Simulation summary

Crystal & Symmetry & System & Functional & Remark & Result & measured \\
\hline
rhombohedral GeSe & - & neutral selenium monovacancy, 32 atoms/cell & PBE0@PBE & - & theoretical largest energy gap near the Fermi level 1.341 eV; theoretical electronic gap between occupied and empty levels 1.341 eV & undoped GeSe (orthorhombic distorted rocksalt, Pnma): band gap 1.1 eV \\
Nb$_{2}$TaCN$_{2}$ & #156 & tungsten substituting for niobium (next to 6 N), 1/8 substitution & PBEsol & - & energy of substitution 1.07 eV & - \\
CoFe$_{5}$ & #65 & (010) surface, 8.0 Å thick & PBE & - & WF 4.82 eV & - \\
MoRe$_{3}$Te$_{8}$ & #6 & - & PBEsol & doubtful: it includes the strain energy of another functional's geometry & formation energy -0.07 eV atom⁻¹ & - \\
Ge$_{2}$N$_{2}$O & #36 & (110) surface, 19.7 Å thick & PBEsol & - & E$_{vac}$ − E$_{CBM}$ 4.57 eV & - \\
fcc Pd & - & (311) surface, 10.5 Å thick & PBE+D2 & - & electronic DOS in a window of about ±0.2 eV centered on the Fermi energy 2.093 states/eV per atom & - \\
AgCs$_{5}$SeS$_{2}$ & #8 & - & PBEsol & - & theoretical electronic band gap 0.82 eV & - \\
β-SrSi$_{2}$ & - & (110) surface, 10.9 Å thick & PBEsol & - & WF 3.41 eV & - \\
epsilon-GaSe & - & two-dimensional structure, number of layers: 1 & HSE06@PBE & - & E$_{vac}$ − E$_{CBM}$ 3.48 eV & GaSe (phase not stated): electron affinity 3.35 eV \\
HfCa$_{2}$GeO$_{6}$ & #225 & - & PBEsol & - & ⟨ε$_{∞}$⟩ 4.295; orientationally averaged refractive index in the long-wavelength limit 2.072; optical birefringence (extraordinary minus ordinary) 0.000 & - \\
Si$_{8}$C$_{7}$Ge & #6 & - & PBE & - & unit-cell parameter a 7.659 Å; b-axis lattice constant 3.149 Å; lattice constant c 7.668 Å; conventional-cell β 92.91 degrees & - \\
cubic spinel In$_{2}$ZnS$_{4}$ & - & - & PBE & - & volumetric mass density 4.557 g cm⁻³; mean nearest-neighbour (NN) spacing 2.469 Å; unit-cell parameter a 10.73 Å; average nearest-neighbor distance around Zn (CN = 4) 2.403 Å & density 4.74 g/cm³ (spinel, prepared at 40 kbar and 670 K, quenched), a = 10.59 Å (spinel, prepared at 40 kbar and 670 K, quenched) \\
GaNaSe$_{2}$ & #140 & neutral gallium monovacancy, 32 atoms/cell & PBEsol & doubtful: the moment doesn't fit the electron count, so bands are partly filled on this k-mesh & total spin moment m$_{s}$ of the cell 2.045 μB; maximum local spin moment 0.169 μB & - \\
WSeTe & #186 & two-dimensional structure, 2-layer-thick film & HSE06@PBE & - & theoretical electronic band gap 1.28 eV & - \\
VNbN$_{2}$ & #187 & tantalum substituting for niobium, 11.1% Ta doping & r2SCAN & - & unit-cell parameter a 2.857 Å; lattice constant c 5.520 Å; average of the 6 shortest interatomic distances from the doping site 2.196 Å; volumetric strain based on volume per atom 0.015 % & - \\
α-GaGeTe & - & two-dimensional structure, number of layers: 1 & LDA & - & E$_{vac}$ − E$_{CBM}$ 4.16 eV & - \\